Simulation summary

PET-OMat-S (machine-learned potential) gives a (10-10)-oriented hexagonal ZrAu2Al surface in P6_3/mmc (d_slab = 11.5 Å) an E_surf of 1.5 J m⁻².

HSE06 predicts that a (100)-oriented tetragonal FeCoHfSi2 surface in I-4m2 (d_slab = 5.6 Å) (remark: doubtful: it includes the strain energy of another functional's geometry) has an E_surf of 3.0 J m⁻².

r²SCAN predicts that a (010)-oriented monoclinic Sc6SiSe5 surface in C2/m (d_slab = 5.7 Å) has an E_surf of 0.9 J m⁻².

r²SCAN gives a (110)-oriented tetragonal ordered HgS0.5Se0.5 surface in I-42d (d_slab = 8.5 Å) an E_surf of 0.2 J m⁻².

SevenNet-0 (machine-learned potential) predicts that a (001)-oriented monoclinic Mg5Pd6Sn surface in P2/m (d_slab = 13.2 Å) (remark: doubtful) has an E_surf of 1.1 J m⁻².

PET-OMat-S (machine-learned potential) gives a (001)-oriented monoclinic TiVO4 surface in C2/m (d_slab = 6.2 Å) an E_surf of 0.6 J m⁻².

SevenNet-l3i5 (machine-learned potential) predicts that the (100) surface of WTiO4 in P21212 (11.6 Å film) has an E_surf of 1.2 J m⁻².

PBEsol predicts that a (100)-oriented orthorhombic ordered Mg0.4Cd0.6S0.8Se0.2 surface in Imm2 (d_slab = 8.2 Å) has an E_surf of 0.5 J m⁻².

r²SCAN gives a (001)-oriented orthorhombic Mg5Rh6Cu surface in Immm (d_slab = 13.0 Å) an E_surf of 1.7 J m⁻².

r²SCAN+SOC predicts that the (100) surface of Ti2Pd2In in P4/mbm (3.7 Å film) has an E_surf of 1.7 J m⁻².

HSE06 gives a (10-10)-oriented hexagonal Hf3IrAl3Si2 surface in P-62m (d_slab = 22.7 Å) (remark: doubtful: it includes the strain energy of another functional's geometry) an E_surf of 1.5 J m⁻².

r²SCAN predicts that the (0001) surface of Mn2Ga2Si in P-3m1 (5.0 Å film) has an E_surf of 1.4 J m⁻².

r²SCAN+D3(BJ) gives the (10-10) surface of Sc3CuZn3Si2 in P-62m (16.6 Å film) an E_surf of 2.1 J m⁻².

MS1 predicts that the (001) surface of YbNi4As2 in P42/mnm (9.2 Å film) (remark: doubtful: it includes the strain energy of another functional's geometry) has an E_surf of 1.6 J m⁻².

HSE06 predicts that a (001)-oriented orthorhombic Y2Pt surface in Pnma (d_slab = 17.4 Å) (remark: doubtful: it includes the strain energy of another functional's geometry) has an E_surf of 1.0 J m⁻².

N12 predicts that a (100)-oriented monoclinic PtNi2 surface in C2/m (d_slab = 15.4 Å) (remark: doubtful: it includes the strain energy of another functional's geometry) has an E_surf of 2.3 J m⁻².

PBEsol predicts that a (110)-oriented tetragonal Ti2CoZn surface in P4/mmm (d_slab = 8.5 Å) has an E_surf of 2.0 J m⁻².

HSE06 predicts that a (10-11)-oriented rhombohedral Ta6Al7 surface in R-3m (d_slab = 8.7 Å) (remark: doubtful: it includes the strain energy of another functional's geometry) has an E_surf of 2.1 J m⁻².

r²SCAN+rVV10+SOC predicts that a (100)-oriented tetragonal MgZn2WN4 surface in I-42m (d_slab = 7.0 Å) (remark: doubtful: it includes the strain energy of another functional's geometry) has an E_surf of 2.5 J m⁻².

OFR2 gives a (10-10)-oriented hexagonal HfTiSi surface in P-62m (d_slab = 18.0 Å) (remark: doubtful: it includes the strain energy of another functional's geometry) an E_surf of 2.5 J m⁻².

SevenNet-l3i5 (machine-learned potential) gives a (11-20)-oriented trigonal ordered Mg0.25Cd0.5Zn0.25Se surface in P3m1 (d_slab = 8.4 Å) an E_surf of 0.3 J m⁻².

PBEsol gives the (0001) surface of AlP3 in R-3m (9.1 Å film) an E_surf of 0.5 J m⁻².

r²SCAN predicts that the (101) surface of θ-Al2Cu in I4/mcm (9.4 Å film) has an E_surf of 1.2 J m⁻².

r²SCAN gives a (101)-oriented tetragonal FeNi5 surface in P4/mmm (d_slab = 11.9 Å) an E_surf of 2.5 J m⁻².